DFT results

crystal, symmetry, case, functional, remark, result
Mn2ZrGe2, I4/mmm, "(100) surface, 5.6 Å film", HSE06, doubtful, "near-Fermi-level density of states (DOS, window half-width ≈ 0.2 eV) 0.423 states/eV per atom"
Mo₂ReSe₆, "Cm, monoclinic", "2D sheet, number of layers: 1", rVV10, -, formation energy -0.30 eV per atom
ErCo2Si2, I4/mmm, -, MS0, "doubtful: the cells may be in different spin or electronic states, so their differences needn't come from the stated change", "near-Fermi-level density of states (DOS, window half-width ≈ 0.4 eV) 0.888 states/eV per atom; DOS spin polarization near E_F -60.88 %; highest spin moment of any atom 2.673 μB"
In4GaAs4Sb, Imm2, -, r²SCAN, -, lattice parameter a 4.326 Å; length of lattice vector b 4.329 Å; unit-cell edge length c 30.52 Å
InGaP₂, "P-4m2, tetragonal", "Si substitutional on Ga (Si(Ga)) (site 3 of 3), 1 in every 8 substituted", LDA, doubtful, cell spin magnetic moment 0.000 μB; highest spin moment of any atom 0.000 μB
iron trigallide, "P4₂/mnm, tetragonal", "Ta substitutional on Fe (Ta(Fe)), 1 in every 8 substituted", r²SCAN, doubtful, cell spin magnetic moment 1 μB; highest spin moment of any atom 1.337 μB
AgIn5, P4/mmm, "(110) surface, 6.9 Å film", PBEsol, doubtful, "near-Fermi-level density of states (DOS, window half-width ≈ 0.2 eV) 0.367 states/eV per atom"
Hf₂Ge, "I4/mcm, tetragonal", "Li substitutional on Ge (Li(Ge)), 1 in every 8 substituted", r2SCAN+SOC, -, "near-Fermi-level density of states (DOS, window half-width ≈ 0.4 eV) 0.550 states/eV per atom"
CaPt₂In₇, "I4/mmm, tetragonal", "neutral vacancy on the In sublattice (V(In)) (5-fold site), 30 atoms per supercell", r²SCAN, -, "near-Fermi-level density of states (DOS, window half-width ≈ 0.4 eV) 0.386 states/eV per atom"
PtAgBi6, R-3, "neutral Pt-on-Ag antisite, 32-atom cell, from the pure elements", PBEsol, -, E_form -0.93 eV
pyrochlore calcium pyroniobate, -, "Ru substitutional on Ca (Ru(Ca)), 1 in every 8 substituted", LDA, -, cell spin magnetic moment 4.032 μB; highest spin moment of any atom 3.023 μB
RbBrF₂, "R-3m, rhombohedral", -, PET-MAD-S 1.6 (machine-learned potential), -, cell volume per atom 27.0 Å³/atom
Hf₆AgSb₂, -, "(10-10) slab, ca. 13 Å thick, in the ordered crystal's own setting, outermost Hf sites occupied by Zr", PBEsol, -, average nearest-neighbor distance 2.833 Å; z_max − z_min of the atomic positions 11.58 Å; distance from a substituted site to the nearest host atom in the film 2.952 Å
MnAl₂, "Fddd, orthorhombic", "(010) face, 5.9 Å thin film", LDA, -, theoretical energy gap 0.00 eV
Hf₄ZrCN₄, "I4mm, tetragonal", "As substitutional on N (As(N)) (site 1 of 4), 1 in every 20 substituted", HSE06, -, "near-Fermi-level density of states (DOS, window half-width ≈ 0.4 eV) 0.229 states/eV per atom"
Sc₂ZrAlC, "P4/mmm, tetragonal", "B substitutional on C (B(C)), 1 in every 6 substituted", PBEsol, -, substitutional energy 1.38 eV